1. BaLaGa3O7 (space group Cmm2, no. 35): r2SCAN rms atomic displacement of barium per Cartesian direction at 0 K 0.037 Å, rms atomic displacement of lanthanum per Cartesian direction at 0 K 0.036 Å, rms atomic displacement of gallium per Cartesian direction at 0 K 0.038 Å, rms atomic displacement of oxygen per Cartesian direction at 0 K 0.060 Å
2. Cs2CaH4 (space group I4/mmm, no. 139): r2SCAN rms atomic displacement of cesium per Cartesian direction at 0 K 0.051 Å, rms atomic displacement of calcium per Cartesian direction at 0 K 0.056 Å, rms atomic displacement of hydrogen per Cartesian direction at 0 K 0.169 Å
3. half-Heusler TaFeSb: r2SCAN rms atomic displacement of tantalum per Cartesian direction at 0 K 0.027 Å, rms atomic displacement of iron per Cartesian direction at 0 K 0.035 Å, rms atomic displacement of antimony per Cartesian direction at 0 K 0.030 Å
4. BaSr3S4 (space group Cmmm): r2SCAN+rVV10 rms atomic displacement of barium per Cartesian direction at 0 K 0.038 Å, rms atomic displacement of strontium per Cartesian direction at 0 K 0.043 Å, rms atomic displacement of sulfur per Cartesian direction at 0 K 0.054 Å
5. BaSrAuN (space group Cmcm): r2SCAN+rVV10 rms atomic displacement of barium per Cartesian direction at 0 K 0.040 Å, rms atomic displacement of strontium per Cartesian direction at 0 K 0.042 Å, rms atomic displacement of gold per Cartesian direction at 0 K 0.045 Å, rms atomic displacement of nitrogen per Cartesian direction at 0 K 0.068 Å
6. SrNiSi2O6 (space group C2/c): r2SCAN+U rms atomic displacement of strontium per Cartesian direction at 0 K 0.040 Å, rms atomic displacement of nickel per Cartesian direction at 0 K 0.039 Å, rms atomic displacement of silicon per Cartesian direction at 0 K 0.040 Å, rms atomic displacement of oxygen per Cartesian direction at 0 K 0.054 Å
7. KEuMo2O8 (space group P-1, no. 2): r2SCAN rms atomic displacement of potassium per Cartesian direction at 0 K 0.060 Å, rms atomic displacement of europium per Cartesian direction at 0 K 0.033 Å, rms atomic displacement of molybdenum per Cartesian direction at 0 K 0.037 Å, rms atomic displacement of oxygen per Cartesian direction at 0 K 0.063 Å
8. HoNi4P2 (space group P42/mnm, no. 136): r2SCAN rms atomic displacement of holmium per Cartesian direction at 0 K 0.030 Å, rms atomic displacement of nickel per Cartesian direction at 0 K 0.041 Å, rms atomic displacement of phosphorus per Cartesian direction at 0 K 0.044 Å
9. BaSnS2 (space group P21/c): r2SCAN+rVV10 rms atomic displacement of barium per Cartesian direction at 0 K 0.042 Å, rms atomic displacement of tin per Cartesian direction at 0 K 0.044 Å, rms atomic displacement of sulfur per Cartesian direction at 0 K 0.057 Å
10. Ga2Se3 (space group I41md, no. 109): r2SCAN+rVV10 rms atomic displacement of gallium per Cartesian direction at 0 K 0.046 Å, rms atomic displacement of selenium per Cartesian direction at 0 K 0.048 Å
11. Mn2Ir (space group Cmcm, no. 63): r2SCAN rms atomic displacement of manganese per Cartesian direction at 0 K 0.040 Å, rms atomic displacement of iridium per Cartesian direction at 0 K 0.028 Å
12. Zn5In2S8 (space group I-4m2): r2SCAN rms atomic displacement of zinc per Cartesian direction at 0 K 0.049 Å, rms atomic displacement of indium per Cartesian direction at 0 K 0.041 Å, rms atomic displacement of sulfur per Cartesian direction at 0 K 0.051 Å